{"compound": "LiNiFeO3", "space_group": "C2/m", "method": "r2SCAN+U", "theoretical density [g/cm³]": 5.27, "formation energy with respect to competing phases [meV/atom]": 26}
{"compound": "Ni3Te2S2", "space_group": "R-3c", "method": "r2SCAN meta-GGA", "theoretical density [g/cm³]": 6.50, "cohesive energy per atom [eV/atom]": 3.72, "total DOS at the Fermi energy [per eV per atom]": 0.72}
{"compound": "LaYCu2Se4", "space_group": "P3m1", "method": "r2SCAN meta-GGA", "theoretical density [g/cm³]": 5.73, "formation energy with respect to competing phases [meV/atom]": 62, "cohesive energy per atom [eV/atom]": 4.67}
{"compound": "TlAsF6", "space_group": "R-3", "method": "r2SCAN meta-GGA", "theoretical density [g/cm³]": 5.39, "formation energy with respect to competing phases [meV/atom]": -175, "cohesive energy per atom [eV/atom]": 3.61}
{"compound": "Rb3Co3F14", "space_group": "P-1", "method": "r2SCAN+U", "theoretical density [g/cm³]": 3.81, "formation energy with respect to competing phases [meV/atom]": 6}
{"compound": "BaSrMn4N4", "space_group": "P4/mmm", "method": "r2SCAN meta-GGA", "theoretical density [g/cm³]": 5.94, "formation energy with respect to competing phases [meV/atom]": 39, "cohesive energy per atom [eV/atom]": 4.24}
{"compound": "Cu2V4O11", "space_group": "P-1", "method": "r2SCAN meta-GGA", "theoretical density [g/cm³]": 4.03, "formation energy with respect to competing phases [meV/atom]": 85, "cohesive energy per atom [eV/atom]": 5.46, "total DOS at the Fermi energy [per eV per atom]": 0.24}
{"compound": "Sr2CrOsO6", "space_group": "P21/m", "method": "r2SCAN+U", "theoretical density [g/cm³]": 7.15, "formation energy with respect to competing phases [meV/atom]": 28}
{"compound": "TiI2F2", "space_group": "I4/mmm", "method": "r2SCAN+rVV10", "theoretical density [g/cm³]": 4.44, "formation energy with respect to competing phases [meV/atom]": 28, "cohesive energy per atom [eV/atom]": 4.16}
{"compound": "NaH2BS3O12", "space_group": "P1", "method": "r2SCAN+rVV10", "theoretical density [g/cm³]": 2.49, "formation energy with respect to competing phases [meV/atom]": 20, "cohesive energy per atom [eV/atom]": 4.49}
{"compound": "ErPtAs", "space_group": "P63mc", "method": "DFT (PBE)", "theoretical density [g/cm³]": 12.08, "formation energy with respect to competing phases [meV/atom]": 15, "total DOS at the Fermi energy [per eV per atom]": 0.22}
{"compound": "HoPtSb", "space_group": "F-43m", "method": "DFT (PBE)", "theoretical density [g/cm³]": 11.16, "formation energy with respect to competing phases [meV/atom]": -170, "total DOS at the Fermi energy [per eV per atom]": 0.00}
{"compound": "FeF4", "space_group": "P21212", "method": "r2SCAN+U", "theoretical density [g/cm³]": 3.56}
{"compound": "Tl4SnSe3S", "space_group": "Cc", "method": "r2SCAN+rVV10", "theoretical density [g/cm³]": 7.44, "formation energy with respect to competing phases [meV/atom]": 9, "cohesive energy per atom [eV/atom]": 3.15}
{"compound": "Cs4Mo2O7(O2)", "space_group": "P1", "method": "r2SCAN+U", "theoretical density [g/cm³]": 4.29, "formation energy with respect to competing phases [meV/atom]": 40}
{"compound": "Cs2TlCrCl6", "space_group": "Fm-3m", "method": "r2SCAN+U+rVV10", "theoretical density [g/cm³]": 4.04, "formation energy with respect to competing phases [meV/atom]": 6}
{"compound": "SnO2", "space_group": "Cmmm", "method": "HSE06 hybrid DFT", "theoretical density [g/cm³]": 6.36, "measured": "SnO2 (phase not stated): density = 6950 kg/m³ (tetragonal)"}
{"compound": "Ba3SiO4I2", "space_group": "C2/c", "method": "DFT (PBE)", "theoretical density [g/cm³]": 4.66, "formation energy with respect to competing phases [meV/atom]": -34, "cohesive energy per atom [eV/atom]": 5.20}
{"compound": "(CNCl)(CCl4)", "space_group": "Cc", "method": "r2SCAN+D4", "theoretical density [g/cm³]": 1.76}
{"compound": "Te2Cl", "space_group": "C2/m", "method": "r2SCAN+D4", "theoretical density [g/cm³]": 5.00, "formation energy with respect to competing phases [meV/atom]": 43, "measured": "Te2Cl (Pnma): density = 5.08 g/cm³ (single crystal, X-ray density, X-ray diffraction)"}
{"compound": "LiAlO2", "space_group": "P3121", "method": "r2SCAN meta-GGA", "theoretical density [g/cm³]": 2.76, "cohesive energy per atom [eV/atom]": 5.56, "measured": "LiAlO2 (γ, P41212): density = 2.55 g/cm³"}
{"compound": "Nb2CN", "space_group": "I-42m", "method": "r2SCAN meta-GGA", "theoretical density [g/cm³]": 8.00, "formation energy with respect to competing phases [meV/atom]": 105, "cohesive energy per atom [eV/atom]": 7.20, "total DOS at the Fermi energy [per eV per atom]": 0.46}
{"compound": "Cs3FeO3", "space_group": "C2/m", "method": "r2SCAN+U", "theoretical density [g/cm³]": 5.08}
{"compound": "NaC8", "space_group": "P6/mmm", "method": "r2SCAN+rVV10", "theoretical density [g/cm³]": 2.10, "formation energy with respect to competing phases [meV/atom]": 13, "cohesive energy per atom [eV/atom]": 6.97, "total DOS at the Fermi energy [per eV per atom]": 0.19}